Crystal, Symmetry, System, Theory, Remark, Result
α-quartz silicon dioxide, -, "F_i-B_Si complex, charge -1, spin 1/2, about C1 symmetry, nucleus: O with 2 Si at 1.68 to 1.85 Å, 2.01 Å from the atom with the most spin", r2SCAN on HSE06 geometries, "the sign means little, as η is near 1", quadrupole coupling eQVzz/h of ¹⁷O 7.38 MHz
monoclinic indium gallium zinc oxide (InGaZnO4), "P2/m, monoclinic", "Vac_Zn-Sn_Ga complex, Ga and Zn ordered in rows, charge 0, spin 1/2, about C1 symmetry, nucleus: O with 1 Zn at 2.01 Å and 3 In at 2.14 to 2.18 Å, 2.72 Å from the atom with the most spin", r2SCAN on HSE06 geometries, "this charge is never the stable one; the sign means little, as η is near 1", quadrupole coupling eQVzz/h of ¹⁷O 0.99 MHz
α-aluminium oxide, -, "Vac_O-Cl_O complex, charge 0, spin 1/2, about C1 symmetry, nucleus: O with 3 Al at 1.78 to 1.86 Å, 2.56 Å from the atom with the most spin", r2SCAN on HSE06 geometries, -, quadrupole coupling eQVzz/h of ¹⁷O 3.23 MHz; net spin on the atom (in its Voronoi cell) 0.057 electrons
m-hafnium dioxide, -, "Co_i, charge 0, spin 1/2, about C1 symmetry, nucleus: O with 1 Co at 2.16 Å and 4 Hf at 2.18 to 2.29 Å, 2.16 Å from the atom with the most spin", r2SCAN on HSE06 geometries, -, quadrupole coupling eQVzz/h of ¹⁷O -1.46 MHz; net spin on the atom (in its Voronoi cell) 0.038 electrons
monoclinic zirconium oxide, "P2_1/c, monoclinic", "O_i-O_i complex, charge +1, spin 1/2, about C1 symmetry, nucleus: O with 1 O at 1.45 Å and 3 Zr at 2.14 to 2.37 Å, part of the defect, 3.83 Å from the atom with the most spin", r2SCAN on HSE06 geometries, -, quadrupole coupling eQVzz/h of ¹⁷O -17.3 MHz; net spin on the atom (in its Voronoi cell) -0.001 electrons
4H-carborundum, -, "O_C-O_C complex, 4H polytype, charge -1, spin 1/2, on the hexagonal site of C and the hexagonal site of C, about C1 symmetry, nucleus: O with 3 Si at 1.67 to 1.92 Å, part of the defect, 1.86 Å from the atom with the most spin", r2SCAN on HSE06 geometries, -, quadrupole coupling eQVzz/h of ¹⁷O 3.82 MHz; net spin on the atom (in its Voronoi cell) 0.029 electrons
bixbyite indium sesquioxide, -, "Vac_In, charge 0, spin 1/2, on the In site with 6 O at a mean 2.19 Å, about C2 symmetry, nucleus: O with 1 O at 1.31 Å and 1 In at 2.47 Å, with the most spin, mean of 2 alike", PBEsol on HSE06 geometries, "the sign means little, as η is near 1", quadrupole coupling eQVzz/h of ¹⁷O -13.5 MHz
monoclinic hafnium zirconate (HfZrO4), "Pc, monoclinic", "Ge_Hf, polar orthorhombic phase, Hf and Zr in alternate (001) planes, charge +1, spin 1/2, about C1 symmetry, nucleus: O with 2 Hf at 2.05 to 2.13 Å and 1 Zr at 2.17 Å, 4.99 Å from the atom with the most spin", r2SCAN on HSE06 geometries, -, quadrupole coupling eQVzz/h of ¹⁷O 0.85 MHz; net spin on the atom (in its Voronoi cell) 0.028 electrons
wurtzite ZnO, P63mc, "Ru on Zn's site, charge +3, spin 1/2, about Cs symmetry, nucleus: O with 1 Ru at 1.84 Å and 3 Zn at 2.12 to 2.17 Å, 1.84 Å from the atom with the most spin, mean of 2 alike", r2SCAN on HSE06 geometries, -, quadrupole coupling eQVzz/h of ¹⁷O 6.16 MHz; net spin on the atom (in its Voronoi cell) 0.018 electrons
magnesia (MgO), -, "Vac_O-Vac_Mg complex, charge +1, spin 1/2, about C4v symmetry, nucleus: O with 5 Mg at 2.14 to 2.24 Å, with the most spin", r2SCAN on HSE06 geometries, -, quadrupole coupling eQVzz/h of ¹⁷O -11.6 MHz; net spin on the atom (in its Voronoi cell) 0.632 electrons
monoclinic gallia, -, "Vac_O, charge +1, spin 1/2, on the O site with 3 Ga at a mean 1.91 Å, about Cs symmetry, nucleus: O with 3 Ga at 1.84 to 1.95 Å, 1.84 Å from the atom with the most spin, mean of 2 alike", r2SCAN on HSE06 geometries, this charge is never the stable one, quadrupole coupling eQVzz/h of ¹⁷O 6.56 MHz; net spin on the atom (in its Voronoi cell) 0.060 electrons
rutile germanium oxide, "P4_2/mnm, tetragonal", "Vac_Ge, charge -2, spin 1, about Ci symmetry, nucleus: O with 2 Ge at 1.77 to 1.78 Å, 2.77 Å from the atom with the most spin, mean of 2 alike", PBEsol on HSE06 geometries, "the sign means little, as η is near 1", quadrupole coupling eQVzz/h of ¹⁷O -5.93 MHz